Simulation summary

RuIr3O8 in R-3, neutral Ir vacancy, 24-atom cell | r2SCAN | mean outward shift of the defect site's first shell of neighbours: 0.194 Å | largest shift of a host atom: 0.219 Å
Cd₈S₆SeTe in Pm | HSE06 | onset of strong absorption (10 per μm): 3.422 eV | reflectance at 589 nm: 17.64 % | refractive index at 589 nm: 2.444 | extinction coefficient at 589 nm: 0.092 | refractive index at 193 nm: 2.605 | extinction coefficient at 193 nm: 1.520